crystal; space group; functional; remark; result
ordered Ba0.5Ca0.5F2; I41/amd; r2SCAN + spin-orbit coupling; -; "SOC-induced valence-band spin splitting 0.00 meV; spin-splitting coefficient α_VB 0.00 eV Å; conduction-electron spin splitting 0.00 meV; conduction-band spin-splitting coefficient α 0.00 eV Å"
Pt3AuO6; Cmmm; DFT (r2SCAN); -; "J_s 0.082 T; spin polarization P at the Fermi energy -17 %"
Y2Ni3RuAs4; P-4m2; DFT (r2SCAN); metallic, and in good metals electrons carry most of the heat; "B/G 2.72; longitudinal wave speed c_L 5.23 km s⁻¹; transverse acoustic velocity 2.60 km s⁻¹; mean acoustic wave velocity 2.91 km s⁻¹; Debye temp. 342 K; minimum lattice thermal conductivity κ_min 0.90 W/m·K"
C22H16F6O2S2; P-1; r2SCAN+rVV10; -; ΔE_f -0.3 eV/atom